DFT results

crystal & system & method & remark & interatomic distance between bonded C and H atoms [Å] & interatomic distance between bonded C and F atoms [Å] & C(adsorbate)-Ru(surface) bond distance [Å] & height relative to the topmost heavy atom of the surface before adsorption [Å] \\
\hline
Ru(0001), with a full layer of H in fcc hollows & C atom (in CHF; bonded to H and F, and to 2 Ru of the surface) of reacted CF (turned into CHF (with H from the slab, on Ru)), coverage 0.99 per nm² & r2SCAN+rVV10 & other products may be lower & 1.09 & 1.40 & 2.06 & 1.7 \\